L10 AuAg (P4/mmm) by MACE-MPA-0 (machine-learned potential) → Voigt–Reuss–Hill shear modulus 26.34 GPa, Hill Young's modulus EH 72.82 GPa, Poisson's ratio νH in the Hill approximation 0.382, polycrystalline longitudinal elastic wave velocity vl 3.132 km/s, polycrystalline transverse sound velocity 1.367 km/s, Debye temperature ΘD from the average sound velocity 175.5 K
CaB₆ (Pm3̄m, #221) by MACE-MPA-0 (machine-learned potential) → Voigt–Reuss–Hill shear modulus 56.53 GPa, Hill Young's modulus EH 150.5 GPa, elastic tensor component C11 342.8 GPa, elastic tensor component C12 51.49 GPa, elastic tensor component C44 26.24 GPa, Poisson's ratio νH in the Hill approximation 0.331 [experiment: Young's modulus 451 GPa (298 K)]
AlTa₄Te₈ (F4̄3m, #216) by SevenNet-l3i5 (machine-learned potential) → Voigt–Reuss–Hill shear modulus 24.15 GPa, Hill Young's modulus EH 63.76 GPa, elastic tensor component C11 91.45 GPa, elastic tensor component C12 42.76 GPa, elastic tensor component C44 24.03 GPa
NbMoRuCo (Pmmm) by MACE-MPA-0 (machine-learned potential) → Voigt–Reuss–Hill shear modulus 63.03 GPa, Hill Young's modulus EH 172.9 GPa, Poisson's ratio νH in the Hill approximation 0.372, polycrystalline longitudinal elastic wave velocity vl 5.574 km/s, polycrystalline transverse sound velocity 2.518 km/s, Debye temperature ΘD from the average sound velocity 346.1 K
HfPbSc₂O₆ (Pmn2₁, #31) by MACE-MPA-0 (machine-learned potential) → Voigt–Reuss–Hill shear modulus 65.77 GPa, Hill Young's modulus EH 172.2 GPa
Ta₂WHfSi₄ (Pm, #6) by PET-OMat-S (machine-learned potential) → Voigt–Reuss–Hill shear modulus 96.64 GPa, Hill Young's modulus EH 248.9 GPa, Poisson's ratio νH in the Hill approximation 0.288, polycrystalline longitudinal elastic wave velocity vl 5.384 km/s, polycrystalline transverse sound velocity 2.940 km/s, Debye temperature ΘD from the average sound velocity 391.2 K
Zn2NI (P3m1) by PBE+D3(BJ) → Voigt–Reuss–Hill shear modulus 14.55 GPa, Hill Young's modulus EH 39.57 GPa, elastic tensor component C11 128.0 GPa, elastic tensor component C12 41.21 GPa, elastic tensor component C13 13.35 GPa
Sn5Ge3 (P-43m) by LDA → Voigt–Reuss–Hill shear modulus 33.40 GPa, Hill Young's modulus EH 82.65 GPa, elastic tensor component C11 84.98 GPa, elastic tensor component C12 36.20 GPa, elastic tensor component C44 41.23 GPa, Poisson's ratio νH in the Hill approximation 0.237
Cd3Hg4S4Se3 (R3m) by Stillinger-Weber (force field) → Voigt–Reuss–Hill shear modulus 27.45 GPa, Hill Young's modulus EH 71.37 GPa, elastic tensor component C11 99.12 GPa, elastic tensor component C12 40.55 GPa, elastic tensor component C13 38.08 GPa, elastic tensor component C33 103.0 GPa
GaAlCu₂O₄ (P3̄m1, #164) by GGA-PBE → Voigt–Reuss–Hill shear modulus 67.89 GPa, Hill Young's modulus EH 178.3 GPa, elastic tensor component C11 250.3 GPa, elastic tensor component C12 77.15 GPa, elastic tensor component C13 88.26 GPa
ZnCdTe₂ (P4̄m2, #115) by GGA-PBE → Voigt–Reuss–Hill shear modulus 17.50 GPa, Hill Young's modulus EH 45.86 GPa, elastic tensor component C11 67.15 GPa, elastic tensor component C12 20.07 GPa, elastic tensor component C13 32.99 GPa
t-ZrO₂ by rigid-ion Morse (force field) (remark: doubtful) → Voigt–Reuss–Hill shear modulus 161.9 GPa, Hill Young's modulus EH 412.2 GPa, elastic tensor component C11 673.2 GPa, elastic tensor component C12 118.2 GPa, elastic tensor component C44 111.1 GPa, Poisson's ratio νH in the Hill approximation 0.273 [experiment: Young's modulus 210 GPa (tetragonal, ceramic, Y2O3-stabilised (Y-TZP)), Poisson's ratio 0.31 (298 K, partially stabilised with 3 mol% Y2O3); ZrO2 (monoclinic, P21/c): shear modulus 97 GPa (polycrystal, extrapolated to zero porosity)]